First-principles data

Mo2TiHfSi4 [No. 25] (1.5 GPa) was studied in GGA-PBEsol, where its volume equals 15.0 Å^3/atom. C10H11NTe [No. 2] (2 GPa) was studied in r2SCAN+D4+SOC, where its calculated lowest direct bandgap equals 2.904 eV. Within r²SCAN, Cu2Gd2S5 [No. 84] is found to have a calculated E_gap of 0.00 eV. Within r²SCAN, Ir9Co2Rh [No. 123] (keeping the RhCo2Ni9 lattice) is found to have a calculated E_gap of 0.00 eV. Within PET-OMat-S (machine-learned potential), VFe5 [Cmmm] is found to have a formation enthalpy of -0.08 eV per atom. Al4AgNi [No. 156] was studied in GGA-PBEsol, where its volume equals 14.8 Å^3/atom. ScHg2RbTe4 [No. 23] (under +0.75% shear between [010] and [100]) was studied in GLLB-SC, where its calculated lowest direct bandgap equals 2.674 eV. Within GGA-PBEsol, FeV4Se4 [No. 87] is found to have a DOS near EF (about ±0.2 eV) of 0.711 states/eV per atom, an electron spin polarization in an energy window around EF of -0.44 % and a maximum local spin moment of 1.435 μB. Within r²SCAN, Ga2Al4IrCe [No. 123] (3 GPa) is found to have a volume of 17.8 Å^3/atom. Within GGA-PBEsol, Fe2Pd3Ni3 [Pm] is found to have a shortest Fe–X distance (X in the first shell) of 2.453 Å and a maximum first-shell bond length around iron of 2.659 Å. SiO2 [No. 182] ([1-100] axis strained uniaxially by -1%) was studied in SCAN (remark: doubtful), where its direction-averaged hole mass mh (harmonic mean) equals 1.671 m₀. Pb4STe3 [No. 160] was studied in HSE, where its calculated lowest direct bandgap equals 0.863 eV. Within MACE-MPA-0 (machine-learned potential), Cu2NiAl2 [No. 139] is found to have a polycrystalline shear modulus in the Voigt-Reuss-Hill approximation of 52.79 GPa, an E_Hill of 141.3 GPa, an elastic tensor component C11 of 166.4 GPa, an elastic tensor component C12 of 139.6 GPa, an elastic tensor component C13 of 130.6 GPa and an elastic tensor component C33 of 178.2 GPa. Within r²SCAN, Nb4Mn4Ru4Al3Ga [P-43m] is found to have a magnetic moment of 0.25 μ_B/atom. PtZrSi [No. 186] was studied in PET-OMat-S (machine-learned potential) (remark: without LO-TO splitting), where its highest-frequency Γ mode without LO–TO splitting equals 316 cm⁻¹. Within PBEsol+DMFT, CuPd4 [No. 87] is found to have a largest lasting magnetic moment of any d shell in the paramagnetic regime of 0.110 μB, a largest instantaneous d-shell magnetic moment of 0.680 μB and a quasi-particle mass in units of the bare band mass of 1.185. Within EAM (force field), Fe8Ag [I4/mmm] (-3.6% biaxial strain in the (001) plane) is found to have a ΔE vs. the undeformed cell of 18.37 meV/atom and an average in-plane stress (σxx + σyy)/2 (tensile > 0) of -6.221 GPa. Within r²SCAN, Sc5Sb4S [No. 71] is found to have a maximum first-shell bond length around antimony of 2.945 Å. ZrIrCo4 [F-43m] was studied in r²SCAN, where its B0 equals 216 GPa. PbCdAg2O4 [No. 10] was studied in WC, where its volume equals 13.7 Å^3/atom. Within r²SCAN, L12 SnPt3 (under +5.4% shear between [110] and [001]) is found to have a DOS near EF (about ±0.2 eV) of 0.295 states/eV per atom, an average electron speed at the Fermi level of 3.121 10⁵ m/s, a ΔE vs. the undeformed cell of 10.95 meV/atom and a shear stress of 4.098 GPa. Within PET-OMAD-S (machine-learned potential), Zn3MgSr4 [No. 65] is found to have a volume of 29.4 Å^3/atom. Within DFT-LDA, TaCuTe5 [Cmcm] is found to have a volume of 26.0 Å^3/atom. Within GGA-PBEsol, Ti2GaC [R3m] is found to have a calculated E_gap of 0.00 eV.